DFT results

| compound | symmetry | functional | formation enthalpy [eV atom⁻¹] | experiment |
|---|---|---|---|---|
| cubic perovskite PbSnO3 | - | DFT (PBE) | -1.39 | - |
| monoclinic V6CN5 | P2/m | r2SCAN meta-GGA | -1.09 | - |
| L21 NbRu2Al | - | MACE-MPA-0 (machine-learned potential) | -0.63 | - |
| cubic Zn3P2 | Pn-3m | DFT (PBE) | -0.02 | Zn3P2 (tetragonal, P42/nmc): formation enthalpy = -159 kJ/mol, or -0.3296 eV/atom (298 K) |